DFT results

α-NiS (P63/mmc) was studied in DFT-PBE, where its average DOS within approximately ±0.2 eV of the Fermi level equals 0.625 states/eV per atom.
Within DFT (r2SCAN), NbP (P63/mmc) (initial structure: wurtzite) is found to have an average DOS within approximately ±0.2 eV of the Fermi level of 0.485 states/eV per atom and a mean carrier speed at the Fermi energy of 4.528 10⁵ m/s.
Sn2C3Si3 (Cm) (+2.25% uniaxial deformation along [001]) was studied in DFT-PBEsol, where its average DOS within approximately ±0.2 eV of the Fermi level equals 0.182 states/eV per atom, its E(ε) − E(0) equals 3.752 meV/atom and its applied uniaxial stress (σ > 0 for tension) equals 3.148 GPa.
TaSi4C3Ge2 (P3m1) (under an applied pressure of 2 GPa) was studied in rVV10, where its average DOS within approximately ±0.2 eV of the Fermi level equals 0.291 states/eV per atom.